{"compound": "Ca0.5Pb0.5Zr0.5Hf0.5O3/LaY0.75Ga0.25O3 heterojunction grown on Ca0.5Pb0.5Zr0.5Hf0.5O3(001)", "method": "a dielectric-dependent hybrid + SOC", "hole barrier from the first layer into the second [eV]": 0.992, "calculated first layer's gap [eV]": 4.48, "calculated second layer's gap [eV]": 6.40}
{"compound": "Ba0.5Pb0.5SnO3/BaSnO3 on Ba0.5Pb0.5SnO3(001)", "method": "a dielectric-dependent hybrid + SOC", "hole barrier from the first layer into the second [eV]": 0.424, "calculated first layer's gap [eV]": 3.03, "calculated second layer's gap [eV]": 3.18}
{"compound": "Al0.9375In0.0625N/AlN heterojunction grown on GaN(0001)", "method": "HSE06 + SOC", "remark": "this method failed a lab check: barrier for holes", "hole barrier from the first layer into the second [eV]": -0.0461}
{"compound": "Sr0.5Ba0.5HfO3/SrTi0.75Sn0.25O3 heterojunction grown on SrSnO3(001)", "method": "a dielectric-dependent hybrid + SOC", "hole barrier from the first layer into the second [eV]": -0.398, "calculated first layer's gap [eV]": 5.99, "calculated second layer's gap [eV]": 3.71}